Simulation summary

Crystal  Symmetry  Functional  Result
Li2 Mg1 O8 Pt1 Ti2  P4<sub>3</sub>2<sub>1</sub>2  r2SCAN  density ρ 5.07 g/cc; E<sub>hull</sub> (compound itself excluded from the hull) 21 meV per atom; atomization energy per atom 5.55 eV/atom
Al1 Ge14 Si1  R3m  r2SCAN  volume per atom 23 Å3/atom
Ni1 O6 V2 (-201) surface  C2/m  HSE06, as a correction to r²SCAN+U+rVV10  HSE06-calculated ionization energy (IE) 9.91 eV; depth of the HSE06 conduction band minimum below the vacuum level 6.37 eV
Pt5SiSb  P4/mmm  r2SCAN  modulus of rigidity 26 GPa; modulus of elasticity 75 GPa
As4 In5 P1  I-4  r2SCAN  net spin moment 0.0 μB/atom
KMoTe2  P-1  r²SCAN+rVV10  density ρ 6.01 g/cc; E<sub>hull</sub> (compound itself excluded from the hull) 184 meV per atom; atomization energy per atom 3.49 eV/atom
Tl2SiO3  P4/n  r2SCAN  computed smallest valence-to-conduction band separation at the same k-point 2.80 eV
Au4 Ba3 Mg1  Cmcm  r2SCAN  bulk modulus K 39 GPa